{"formula": "cobalt metal", "sg": "P63/mmc, no. 194", "case": "[-12-10]-oriented step edge, as found on vicinal surfaces inclined toward (0001), on the (10-11) face, unreconstructed, terrace ending in a close pair of planes, one layer high, from the vicinal (10-12) surface with terraces 5.5 Å wide, second lowest-energy edge termination in PBEsol, whose least coordinated atom is Co with 7 neighbours", "xc": "RPBE on rescaled PBEsol geometries", "remark": "such dipoles came out smaller than the few measured ones", "step-edge dipole p_step per unit cell along the step (positive if the work function drops) [D]": 0.109}